Relaxed structures from a DFT study of the gas-phase silylation MoO2(acac)2 + SiHCl3 → MoO2(SiCl3)(acac) + Hacac; Hacac: acetylacetone (enol), acac: acetylacetonate

They can include metastable forms and fragments. Learned potentials proposed many of the starting structures.

A free molecule (5 C, 3 Cl, 7 H, 1 Mo, 4 O and 1 Si atoms, singlet), relaxed in ωB97X-D3(BJ):
21
pbc="F F F"
Mo 1.175 -1.588 -0.324
C -2.391 0.784 0.762
H -2.504 0.312 1.751
H -3.054 0.241 0.072
H -2.682 1.84 0.813
C -0.974 0.6 0.306
O -0.59 -0.619 0.23
C -0.153 1.691 -0.008
H -0.552 2.7 0.081
C 1.166 1.512 -0.429
C 2.049 2.679 -0.76
H 2.395 2.58 -1.8
H 1.533 3.639 -0.63
H 2.94 2.645 -0.114
O 1.718 0.36 -0.564
Cl -2.194 -3.188 -0.926
Si -0.542 -3.349 0.277
Cl 0.156 -5.255 0.095
Cl -1.178 -3.116 2.212
O 2.266 -2.197 0.789
O 1.416 -2.272 -1.832

The reactants' complex (10 C, 3 Cl, 15 H, 1 Mo, 6 O and 1 Si atoms, singlet), relaxed in ωB97X-D3(BJ):
36
pbc="F F F"
Mo -1.681 0.69 0.004
C 0.178 -1.572 -3.446
H -0.496 -1.263 -4.259
H 0.479 -2.617 -3.597
H 1.062 -0.918 -3.489
C -0.524 -1.352 -2.13
O -0.851 -0.169 -1.861
C -0.792 -2.458 -1.279
H -0.458 -3.447 -1.589
C -1.528 -2.35 -0.111
C -1.862 -3.558 0.719
H -1.44 -3.419 1.726
H -2.955 -3.628 0.83
H -1.474 -4.485 0.278
O -2.002 -1.247 0.367
C 0.822 3.904 -1.452
H 0.334 3.907 -2.439
H 0.336 4.682 -0.844
H 1.889 4.135 -1.563
C 0.595 2.567 -0.802
O -0.655 2.266 -0.662
C 1.657 1.776 -0.4
H 2.668 2.145 -0.566
C 1.488 0.539 0.28
C 2.69 -0.204 0.8
H 2.595 -1.27 0.547
H 2.685 -0.125 1.9
H 3.637 0.197 0.415
O 0.368 0.021 0.511
O -3.105 1.057 -0.784
O -1.92 1.191 1.587
Cl 0.181 1.108 6.153
Si -0.484 1.039 4.223
H -1.863 1.517 4.198
Cl 0.755 2.226 3.131
Cl -0.328 -0.887 3.606

The reactants' complex (10 C, 3 Cl, 15 H, 1 Mo, 6 O and 1 Si atoms, singlet), relaxed in ωB97X-D3(BJ):
36
pbc="F F F"
Mo -1.649 0.532 1.021
C 0.943 -1.675 -1.984
H 0.393 -1.537 -2.927
H 1.402 -2.672 -1.973
H 1.72 -0.898 -1.947
C -0.01 -1.469 -0.836
O -0.467 -0.307 -0.676
C -0.361 -2.572 -0.013
H 0.077 -3.544 -0.236
C -1.29 -2.495 1.012
C -1.703 -3.718 1.782
H -1.472 -3.561 2.847
H -2.793 -3.842 1.698
H -1.199 -4.625 1.422
O -1.885 -1.414 1.397
C 0.847 3.802 -0.337
H 0.478 3.73 -1.371
H 0.266 4.589 0.168
H 1.91 4.075 -0.347
C 0.605 2.493 0.36
O -0.643 2.158 0.42
C 1.653 1.756 0.887
H 2.664 2.141 0.765
C 1.465 0.57 1.645
C 2.655 -0.126 2.257
H 2.665 -1.171 1.912
H 2.529 -0.143 3.35
H 3.607 0.359 2.004
O 0.342 0.049 1.86
O -2.951 0.762 -0.004
O -2.168 1.082 2.508
Cl 0.46 1.589 -3.489
Si -1.559 1.56 -3.197
H -1.883 2.067 -1.869
Cl -2.389 2.773 -4.606
Cl -2.257 -0.319 -3.503
